Calculated properties

CHCCH + O → CHCC + OH reaction with all species adsorbed on Mo(321); r2SCAN+rVV10//rev-vdW-DF2 (remark: not checked against measurements); surface reaction energy ΔE, each adsorbate in its own cell: 0.28 eV
HCOOH + F → HCOO + HF reaction with all species adsorbed on Ru(0001); r2SCAN+rVV10//rev-vdW-DF2 (remark: not checked against measurements); surface reaction energy ΔE, each adsorbate in its own cell: -0.28 eV